Simulation summary

We ran r2SCAN+rVV10 on a gain peak (mostly the C-H stretch of CH bonded to two C and Hf) in the infrared difference spectrum (after less before, reacting groups only, field normal to the surface, 20 cm-1 line width) of the step O-Hf(C5H5)2Cl* + H2O → O-Hf(C5H5)2(OH)* + HCl (earlier: HfCp2Cl2 binds at O-H and loses Cl as HCl) on α-cristobalite SiO2(101) with a single-silanol density of 4.9 nm⁻² (1.6 nm² surface cell) (remark: not checked against measurements; the product may have lower forms) and found that its IR intensity gain per cell, expressed as a single line of equal peak height is 180 km/mol.